Compound	Symmetry	System	Functional	Remark	Result
ScTlTe₃	Cmc2₁	-	optB88-vdW	-	density of states within about 0.2 eV of the Fermi level 0.125 states/eV per atom
Nb₂GaC MAX phase	-	+2.4% biaxial strain in the (10-10) plane, other dimensions held	r2SCAN meta-GGA	-	density of states within about 0.2 eV of the Fermi level 0.444 states/eV per atom; energy relative to the unstrained cell 21.69 meV/atom; mean in-plane stress, positive in tension 9.428 GPa
NiAuIn	F-43m	-	r2SCAN meta-GGA	-	density of states within about 0.2 eV of the Fermi level 0.527 states/eV per atom; mean Fermi velocity 7.637 10⁵ m/s; Drude plasma energy (mean over directions) 7.047 eV; resistivity times mean free path, ρλ (mean over directions) 8.135 10⁻¹⁶ Ω m²
Co₂N	Pnnm	+3.6% shear strain between [001] and [100]	r2SCAN meta-GGA	-	density of states within about 0.2 eV of the Fermi level 0.795 states/eV per atom; energy relative to the unstrained cell 4.282 meV/atom; shear stress 4.244 GPa
VNbW₂C₂	Pm	-	DFT-LDA	-	density of states within about 0.2 eV of the Fermi level 0.445 states/eV per atom
Pb2GeSi7	R3m	-	DFT-LDA	-	density of states within about 0.2 eV of the Fermi level 0.112 states/eV per atom
WV3C4	Pmm2	on the lattice of WMo3C4	DFT (PBEsol)	-	density of states within about 0.2 eV of the Fermi level 1.036 states/eV per atom
Ni₆SiAs	P4/mmm	on the lattice of Ni6SiSb	HSE06 hybrid DFT	doubtful: the average over energy may be far from the value at the Fermi level itself, and can even change the other way	density of states within about 0.2 eV of the Fermi level 0.336 states/eV per atom
BaWAs₃	C2/m	at 1.5 GPa	TM	-	density of states within about 0.2 eV of the Fermi level 0.372 states/eV per atom
ZrNbAl₄	F4̄3m	+1% biaxial strain in the (001) plane	optB86b-vdW	-	density of states within about 0.2 eV of the Fermi level 0.394 states/eV per atom; energy relative to the unstrained cell 2.947 meV/atom; mean in-plane stress, positive in tension 2.812 GPa
Zr₄CN₂	I4̄m2	-	r2SCAN meta-GGA	-	density of states within about 0.2 eV of the Fermi level 0.603 states/eV per atom
CoSi	Immm	+2.25% shear strain between [010] and [001]	r2SCAN meta-GGA	-	density of states within about 0.2 eV of the Fermi level 0.513 states/eV per atom; mean Fermi velocity 3.117 10⁵ m/s; energy relative to the unstrained cell 2.596 meV/atom; shear stress 3.216 GPa
D022 NbAl₃	-	-	optB88-vdW	-	density of states within about 0.2 eV of the Fermi level 0.163 states/eV per atom; mean Fermi velocity 2.835 10⁵ m/s
Mn₃Fe	Pm3̄m	-	r2SCAN meta-GGA	-	density of states within about 0.2 eV of the Fermi level 1.417 states/eV per atom; mean Fermi velocity 3.168 10⁵ m/s; shear modulus (Hill average) 150.8 GPa; Young's modulus (Hill average) 389.6 GPa; elastic constant C11 433.7 GPa; elastic constant C12 249.9 GPa
SnSTe	P6̄m2	on the lattice of TiSTe	HSE06 hybrid DFT	-	density of states within about 0.2 eV of the Fermi level 0.347 states/eV per atom
NbMoSeTe₃	P3m1	-	PBEsol+SOC	-	density of states within about 0.2 eV of the Fermi level 0.604 states/eV per atom; largest spin moment on one atom 0.024 μB